## cubic Ag2O (Pn-3m), P substituting for O, 1 in 8
DFT (PBEsol) results
lattice parameter a: 4.772 angstrom
mean dopant-site bond length (CN = 4): 2.270 angstrom
volume change per atom: 4.393 %

## tetragonal silver gallium disulfide(110) slab, 6.1 Å film
rev-vdW-DF2 results
remark: doubtful: it includes the strain energy of another functional's geometry
E_surf: 0.5 J m-2

## ScSnSe2I (I-4m2), (100) surface, 4.5 Å film
DFT (PBE) results
CBM depth below vacuum: 4.1 eV

## intermetallic AgAl(11-20) slab (R-3m, no. 166), 13.3 Å film
EAM (force field) results
E_surf: 1.1 J m-2

## intermetallic NiCu2(311) slab (Fm-3m, no. 225), 11.4 Å film
DFT (r2SCAN) results
remark: doubtful: it includes the strain energy of another functional's geometry
E_surf: 1.7 J m-2

## GaAl2PAs2 (P3m1, no. 156), under +1.5% of biaxial strain in the (0001) plane (on the ordered crystal's own axes)
DFT (PBE) results
lattice parameter a: 4.063 angstrom
c: 9.734 angstrom

## H12CrN4Cl2I (C2/m, no. 12), neutral I_{Cl} center, 40-atom cell
hybrid DFT (HSE06) results
computed largest eigenvalue gap in the neighborhood of the Fermi level: 3.643 eV
computed E_gap (HOMO-LUMO): 3.643 eV
total spin magnetic moment of the cell: 6 μB
largest local spin magnetic moment μ_spin: 2.954 μB

## intermetallic TiCuAl2(100) slab (Imm2, no. 44), 4.1 Å film
DFT (PBE) results
average nearest-neighbor distance ⟨d_NN⟩: 2.623 angstrom
slab thickness between the outermost nuclei: 2.747 angstrom
closest atom–atom distance: 2.464 angstrom

## tantalum vanadium carbide Ta2VC3 (Immm, no. 71), (010) surface, 8.7 Å film
DFT (PBE) results
remark: doubtful
DOS near E_F (about ±0.2 eV): 0.356 states/eV per atom

## AuCu3-type lanthanum tristannide(111) slab, 10.9 Å film
DFT (PBEsol) results
remark: doubtful
DOS near E_F (about ±0.2 eV): 0.724 states/eV per atom

## scandium zirconium iron telluride Sc3Zr3FeTe2 (Amm2, no. 38)
DFT (PBE) results
computed energy gap: 0.0 eV

## vanadium(IV) selenide (VSe2) (P-3m1, no. 164)
vdW-DF results
remark: doubtful: it includes the strain energy of another functional's geometry
ΔH_f: -0.6 eV/atom

## In2TeSe (Cm), sheet, 2 layers
PBE+D3(BJ) results
average nearest-neighbor distance ⟨d_NN⟩: 2.727 angstrom
thickness d from the bottommost to the topmost atom: 14.39 angstrom
mean interlayer spacing ⟨d⟩: 8.594 angstrom

## Hf3S4Se2 (C2/m, no. 12)
PET-OMAD-S+D3(BJ) (machine-learned potential) results
Hill-averaged shear modulus G_H: 32.98 GPa
isotropic Young's modulus in the Voigt–Reuss–Hill (VRH) scheme: 79.53 GPa
Hill-averaged Poisson ratio: 0.206

## MnAlGe, (001) film, about 12 Å thick, with Ga for the outermost Al
DFT (PBEsol) results
DOS near E_F (about ±0.2 eV): 0.510 states/eV per atom
spin polarisation near the Fermi level: -12.14 %
largest local spin magnetic moment μ_spin: 2.072 μB

## strontium calcium ruthenium oxide SrCaRu2O6 (I-42m, no. 121)
DFT (PBE) results
net magnetization: 0.3 Bohr magnetons per atom